DFT results

low quartz (silica), complex formed by Al at the Si position and the Na interstitial (Al_{Si}–Na_{i}), charge +1, spin 1/2, about C1 symmetry, nucleus: Na with 6 O at 2.18 to 2.55 Å, part of the defect, 3.45 Å from the atom with the most spin by r²SCAN on HSE06 geometries (remark: HSE06, which gave the structure, may spread the hole too far; the isotropic part lacks core polarization) → isotropic ²³Na hyperfine coupling a -0.06 MHz, axial ²³Na hyperfine coupling b (A∥ = a + 2b) 0.33 MHz